DFT results

Q: What does PBEsol give for Ti₃MoN₂ (titanium molybdenum nitride) in Imm2 (remark: doubtful: it includes the strain energy of another functional's geometry)?
A: The ΔHf is -1.23 eV per atom.

Q: What does PBEsol give for FeCoPtNi intermetallic in Pmmm?
A: The ΔHf is -0.14 eV per atom.

Task: estimate the LDA result for FeI₃O₉ in P6₃ (remark: not the ground state; doubtful: it relaxed to a cell whose proportions differ from the given one's by over 8%).
Answer: ΔHf -0.53 eV per atom

Q: What does PBEsol give for TiPt₇Si₅Ge₃ in Pm?
A: The ΔHf is -0.63 eV per atom.

Q: What does PW91 give for YLiTi₂O₆ (yttrium lithium titanium oxide) in Pmn2₁?
A: The ΔHf is -3.19 eV per atom.

Q: What does r²SCAN give for Sr₂HfTiO₆ (strontium hafnium titanium oxide) in Amm2 (remark: doubtful: it includes the strain energy of another functional's geometry)?
A: The ΔHf is -3.59 eV per atom.

Q: What does PBEsol give for D019 Ti3In in P63/mmc?
A: The ΔHf is -0.18 eV per atom.

Task: estimate the PET-MAD-S 1.6 (machine-learned potential) result for GaAlN₂ (gallium aluminum nitride) in P3m1.
Answer: ΔHf -1.16 eV per atom